First-principles data

CaAgI2Br (space group C2) by GW (G0W0@r2SCAN) => calculated band gap Eg 4.09 eV